Simulation summary

We ran rSCAN on the (100) surface of RbSnCl3 in P21/m (10.9 Å film) (remark: doubtful: it includes the strain energy of another functional's geometry) and found that its surface energy is 0.11 J/m2.
We ran r²SCAN on the (10-11) face of PtAg in P-3m1, trigonal (9.3 Å film) and found that its surface energy is 1.53 J/m2.
We ran HSE on the (11-20) face of In3Al2PSb4 in R3m, rhombohedral (6.6 Å film) (remark: doubtful: it includes the strain energy of another functional's geometry) and found that its surface energy is 0.52 J/m2.
We ran SevenNet-l3i5+D3(BJ) (machine-learned potential) on the (1 0 0) face of ordered Cd0.2Hg0.8Te in Imm2, orthorhombic (9.2 Å film) and found that its surface energy is 0.26 J/m2.
When the (1 0 0) face of YPt3As in I4mm, tetragonal (4.0 Å film) is calculated with MS-B86bl (remark: doubtful: it includes the strain energy of another functional's geometry), the surface energy is 1.26 J/m2.
We ran PBEsol+D3(BJ) on the (1 1 0) face of calcium squarate in I4_1/amd, tetragonal (7.3 Å film) (remark: doubtful: it includes the strain energy of another functional's geometry) and found that its surface energy is 0.58 J/m2.
When the (10-10) face of Hf3Cu4Si2 in P-62m, hexagonal (5.4 Å film) is calculated with GGA-PBEsol, the surface energy is 2.55 J/m2.
When the (11-20) face of HfTi2C2 in R-3m, rhombohedral (9.4 Å film) is calculated with r²SCAN, the surface energy is 2.96 J/m2.